Calculated properties

Cu (copper) (space group Fm-3m), Ru_Cu + C_i defect complex, 108-site supercell, pair separation 3.10 Å, 3 common host neighbors, C coordinated by 6 Cu by r2SCAN meta-GGA => relaxation volume change ΔV_rel on pairing -0.5 Å³, maximum host-atom displacement 0.14 Å, Bader charge on Ru -0.23 e, shortest ruthenium-copper distance 2.53 Å, displacement of Ru from the ideal lattice site 0.04 Å, Bader charge on C -0.91 e